Computed values

a-InGaO (In:Ga = 1:5), O atom (bonded to 3 Ga; 2.97 Å from the defect) at an O vacancy holding one H (charge +1; as H on metal; the missing O was bonded to 4 Ga; nearest metals Ga at 1.9 Å, Ga at 2.2 Å, Ga at 2.3 Å, Ga at 2.5 Å and Ga at 3.3 Å) / r²SCAN (remark: such values missed their lab check; a learned potential made the glass) / NQCC C_Q for ¹⁷O 5.11 MHz / quadrupolar asymmetry parameter ηQ 0.13
Ta2C (ditantalum carbide) (P-3m1), palladium diffusion by exchange with a vacancy, Ta-site substitutional–vacancy pair, vacancy also on the Ta site / optB86b-vdW on r²SCAN geometries (remark: not checked against measurements; activation energies built on it missed their lab check) / migration barrier within the (001) plane 2.98 eV / upper bound on the migration barrier for three-dimensional diffusion 4.82 eV / highest saddle-point energy for solute jumps, relative to the most stable solute–vacancy pair 2.48 eV
amorphous In-Ga-Zn-O (In:Ga:Zn = 5:1:6), O atom (bonded to 2 In, 1 Ga and 1 Zn; 2.90 Å from the defect) at interstitial H (charge -1; as a hydroxyl; nearest metals Ga at 2.4 Å, In at 2.5 Å, Ga at 2.5 Å, Zn at 2.6 Å and Zn at 2.6 Å) / HSE06 on r²SCAN geometries (remark: such values missed their lab check; a learned potential made the glass; it may ionize in a larger cell; metals trap two of the electrons, and in HSE06 such forms are almost never as stable as charge +1; includes a lasting rearrangement of the glass) / NQCC C_Q for ¹⁷O -1.89 MHz
interstitial O near a-SiO2 on a-InGaZnO4, model 2, a-InGaZnO4, distance to interface 2 = 4.0 Å, q = +2: bonds to 2 In + 1 Zn, q = -2: bonds to 2 In + 1 Zn / HSE06 (remark: one site in one model; the defect moves or rebonds away from this site) / net magnetic moment (spin only) in charge state 0 0.00 μ_B / O–Zn bond length, the shortest bond of the O atom, in charge state 0 1.970 Å / atomic charge of O in the intrinsic atomic orbital basis, charge state 0 -0.97 e
polar Pca2₁ Hf0.5Zr0.5O2 containing Ag on 6.25% of cation sites together with compensating O-site vacancies on 4.69% of O sites, zero external stress, one Hf15Zr15Ag2O61 SQS supercell, one domain, index 1 for the long axis and 3 for the polar axis, pointing along P relative to fluorite / LDA (remark: not checked against measurements; functionals disagree widely) / 33 component of the piezoelectric strain tensor d -2.3 pm/V / effective d33,f of a film clamped by its substrate, along c -2.53 pm/V
amorphous-phase TiSi2O6, reaction Ti-O + NH3 → Ti-NH2 + H-O of one molecule with one Ti-O bond, single typical site, bond length 1.79 Å, target Ti coordination: 4 O, leaving O coordination: 1 Si and 1 Ti, angle to the bond at O: 129° / r²SCAN+rVV10 (remark: not checked against measurements; a learned potential made the glass; other bonds change too; the search is unsure in glasses with a metal) / pre-reaction complex (PRC) formation energy from the free gas molecule and the empty glass host -1.14 eV
Ru on W's site beside an adatom of H in free-standing monolayer 2H-WSe2 / rev-vdW-DF2 (remark: the same atoms are lower as another defect; not checked against measurements) / pair binding energy for neutral defects (positive means attraction) 1.29 eV
hydroxylated anatase TiO2(001), with 4.7 terminal OH per nm², etch step *Ti + *OH + HCl(g) → *Ti-Cl + H2O(g) (HCl turning OH into H2O), 1.28 nm² cell / RPBE//r²SCAN+rVV10 (remark: not checked against measurements; other bonds change too) / reaction energy ΔE = E(separated products) − E(separated reactants), best site found -0.06 eV